3C-silicon carbide [F-43m], Co replacing Si (Co_Si), 3C polytype, charge -2, spin 3/2, about Td symmetry, nucleus: C with 4 Si at 1.88 to 1.89 Å, 5.66 Å from the atom with the most spin, mean of 4 alike / DD-PBE0 on HSE06 geometries / isotropic ¹³C hyperfine coupling constant 0.62 MHz / ¹³C anisotropic hyperfine parameter b (A∥ = a + 2b) 0.08 MHz / integrated spin magnetization in the atom's Voronoi volume 0.001 electrons
C [Fd-3m], Ge on C's site next to S on C's site, charge -1, spin 1/2, about Cs symmetry, nucleus: C with 4 C at 1.53 to 1.59 Å, 4.56 Å from the atom with the most spin / DD-PBE0 on HSE06 geometries / isotropic ¹³C hyperfine coupling constant 57.0 MHz / ¹³C anisotropic hyperfine parameter b (A∥ = a + 2b) -0.31 MHz / integrated spin magnetization in the atom's Voronoi volume 0.019 electrons